With HSE06, we obtain for an N vacancy with added O near the interface of Si2N2O on Si(001) (0.2 Å into the Si from interface 1) (remark: one site in one model; includes a wider rearrangement of the stack; not checked against measurements) a binding energy (positive if bound) relative to a free O atom (charge -1 before and after) of 7.36 eV.

Calculations on a Ga dangling bond (backed by two As and one O) with added O near the interface of Al2O3 on cation-terminated In0.5Ga0.5As(001) (0.4 Å into the In0.5Ga0.5As from interface 1, the upper cation-terminated (001) face of In0.5Ga0.5As against Al2O3) with HSE06 (remark: one site in one model; the site was built around H, so may be tight; a lower structure may be missing; the passivant also bonds to other atoms; includes a wider rearrangement of the stack; not checked against measurements) yield a binding energy (positive if bound) relative to a free O atom (charge -1 before and after) of 5.49 eV and a binding energy (positive if bound) relative to a free O atom (Fermi level at the CBM of In0.5Ga0.5As) of 4.74 eV.